CsTlCu2Ti2Se6 (Pm)
functional: HSE06
median energy of the optical transitions: 3.897 eV

Pd4Cu5 (I4/mmm)
functional: vdW-DF2
remark: doubtful: it includes the strain energy of another functional's geometry
energy of formation: 0.02 eV per atom

Hf3ZrSe3Te5 (P3m1), I substituting for Te (ITe) (site 1 of 5), substitution level 1/20
functional: rVV10
substitution energy: -0.59 eV

ScZn2Ga2 (I4/mmm), (100)-oriented surface, thickness t = 7.8 Å
functional: r2SCAN
mean distance to the nearest neighbour: 2.558 Å
distance between the film's outermost nuclei: 6.424 Å
shortest distance between two atoms: 2.434 Å

ScPd7As2 (I4/mmm), (100)-oriented surface, thickness t = 6.0 Å
functional: HSE06
calculated band gap: 0.00 eV

titanium dioxide (TiO2), (001) slab, thickness ~7 Å, Hf replacing the outermost Ti atoms
functional: HSE06
calculated smallest direct gap: 3.721 eV

SrPb2Te3 (P-3m1)
functional: SOGGA
mean electron mass: 0.16 electron masses

Rb2NaTlF6 (Fm-3m), In substituting for Tl (InTl), substitution level 1/4
functional: GW (G0W0@r2SCAN)
calculated widest gap near the Fermi level: 7.574 eV
calculated gap between filled and empty levels: 7.574 eV

NaBaAgSnS4 (I-4), As substituting for S (AsS), 6.25% As substitution
functional: DD-RSH-CAM
remark: doubtful
calculated widest gap near the Fermi level: 1.536 eV

Ti5Co6Cu (Immm), (001)-oriented surface, thickness t = 18.1 Å
functional: r2SCAN
mean distance to the nearest neighbour: 2.446 Å
distance between the film's outermost nuclei: 16.54 Å
shortest distance between two atoms: 2.303 Å

CaYPd8B2 (P-31m), neutral B-site vacancy (VB), 36-atom host supercell, chemical potentials taken from the elemental phases
functional: PET-MAD-S 1.6 (machine-learned potential)
defect formation energy: 0.67 eV

CdHgZn2Sn4Sb8 (C2)
functional: MACE-MPA-0 (machine-learned potential)
shear modulus (Hill average): 10.91 GPa
Young's modulus (Hill average): 29.97 GPa
highest zone-centre vibration of the computed cell: 190.1 cm⁻¹
energy of mixing from HgZnSn2Sb4 and CdZnSn2Sb4 in the Ama2 structure: 0.268 meV/atom
Poisson's ratio (Hill average): 0.373
longitudinal speed of sound in a polycrystal: 3.063 km/s

CaAlAsO (P63mc), (11-20)-oriented surface, thickness t = 7.8 Å
functional: PBEsol
ionization potential: 4.79 eV

KIn2ClBr2 (I4/mmm), Ca substituting for K, 1 in 5
functional: r2SCAN
lattice constant a: 4.618 Å
lattice constant c: 19.75 Å
mean distance from the doped site to its 6 nearest neighbours: 2.846 Å
change in volume per atom: 0.407 %

Pt2CuZn (R-3m), (11-20)-oriented surface, thickness t = 6.9 Å
functional: r2SCAN
mean distance to the nearest neighbour: 2.556 Å
distance between the film's outermost nuclei: 5.821 Å
shortest distance between two atoms: 2.499 Å

PdCrO4 (I41md), (110)-oriented surface, thickness t = 6.7 Å
functional: MGGAC
ionization potential: 6.91 eV

La2SbTe3 (P4/nmm), (100)-oriented surface, thickness t = 6.6 Å
functional: r2SCAN
work function: 4.18 eV

Cu3Al4 (R-3m), Sn substituting for Al (SnAl) (next to 6 Al and 6 Cu), 25% Sn substitution
functional: vdW-DF-cx
density of states within about 0.4 eV of the Fermi level: 0.320 states/eV per atom

Pb2Sn2SeTe3 (C2/m)
functional: LDA
calculated smallest direct gap: 0.171 eV

Ta4Nb4CN3 (P3m1)
functional: WC
density of states within about 0.4 eV of the Fermi level: 0.405 states/eV per atom

CaPtSn (P31m)
functional: rev-vdW-DF2
density of states within about 0.4 eV of the Fermi level: 0.480 states/eV per atom

LaSc2Al3 (P4/mmm), (110)-oriented surface, thickness t = 4.9 Å
functional: r2SCAN
calculated band gap: 0.00 eV

H3OBr (R3m), N substituting for O (NO), substitution level 1/9
functional: r2SCAN+D3(BJ)
remark: doubtful: differences from other cells or methods may come from unequal k-meshes, smearings or other settings
largest spin moment on one atom: 0.283 μB

GdCu, (110) slab, thickness ~12 Å, Mg replacing the outermost Cu atoms
functional: r2SCAN
calculated band gap: 0.00 eV

Ta3NbPt8 (Immm)
functional: PET-OMat-S (machine-learned potential)
elastic Debye temperature: 259.0 K

CaMo2O4 (Cmcm), neutral O self-interstitial (O_i), 42-atom host supercell, chemical potentials taken from the elemental phases
functional: r2SCAN
defect formation energy: -1.04 eV

CaSn2Se3 (C2/m), (010)-oriented surface, thickness t = 19.0 Å
functional: PBEsol
ionization potential: 4.79 eV

V3Ru (Fm-3m), (110)-oriented surface, thickness t = 6.3 Å
functional: mBEEF
remark: doubtful: it includes the strain energy of another functional's geometry
surface energy: 2.99 J/m²

Si15C (Cmm2), neutral C interstitial, 32-atom cell
functional: sX-LDA
calculated widest gap near the Fermi level: 0.398 eV
calculated gap between filled and empty levels: 0.398 eV

SrSc2In3 (P4/mmm), neutral Sc-on-In antisite (13-fold site), 24-atom cell, from the pure elements
functional: r2SCAN
defect formation energy: 1.51 eV

Pt4Ag (C2/m)
functional: r2SCAN
density of states within about 0.4 eV of the Fermi level: 1.132 states/eV per atom
shear modulus (Hill average): 57.96 GPa
Young's modulus (Hill average): 160.3 GPa
Poisson's ratio (Hill average): 0.383
longitudinal speed of sound in a polycrystal: 4.020 km/s
transverse speed of sound in a polycrystal: 1.749 km/s

CuAl3As2Se2 (P-4m2), Sb substituting for As (SbAs), substitution level 1/8
functional: AM05
calculated widest gap near the Fermi level: 0.895 eV
calculated gap between filled and empty levels: 0.895 eV